Simulation summary

MgTiN2 (R-3m) by HSE06 => calculated direct gap Eg^dir 2.56 eV